| formula | space group | case | theory | result |
|---|---|---|---|---|
| ZrSnS4 | P1 | Bi substituting for Sn (site 1 of 2), 1 in 4 | r2SCAN+D3(BJ) | theoretical gap between filled and empty levels 0.000 eV |
| In₄Ga₃As₆Sb | R3m | neutral antisite antimony on the indium sublattice (site 4 of 4), 42-atom simulation cell | HSE06 hybrid DFT | theoretical gap between filled and empty levels 0.000 eV; net spin moment of the cell 0.000 μB; largest spin moment on one atom 0.000 μB |
| skutterudite RhAs₃ | - | iron on the rhodium site, sublattice concentration 1/8 | HSE06 hybrid DFT | theoretical gap between filled and empty levels 0.000 eV |
| In₅GaN₆ | Cm | oxygen on the nitrogen site (site 6 of 6), doped with 16.7% oxygen | optB88-vdW | theoretical gap between filled and empty levels 0.000 eV |
| KLa2TaO6 | R3 | Mo substituting for Ta, 1 in 4 | DD-r2SCANH | theoretical gap between filled and empty levels 2.767 eV; net spin moment of the cell 1 μB; largest spin moment on one atom 0.782 μB |
| LiScAs₂O₇ | C2 | neutral interstitial hydrogen atom, 33-atom simulation cell | ωB97X | theoretical gap between filled and empty levels 6.843 eV; net spin moment of the cell 1 μB; largest spin moment on one atom 0.282 μB |
| B-V₂O₅ | C2/c | hafnium on the vanadium site, doped with 25% hafnium | evGW@r2SCAN | theoretical gap between filled and empty levels 2.204 eV |
| MgCd₄ZnTe₆ | P3m1 | antimony on the tellurium site (site 5 of 6), doped with 4.17% antimony | HSE03 | theoretical gap between filled and empty levels 0.000 eV |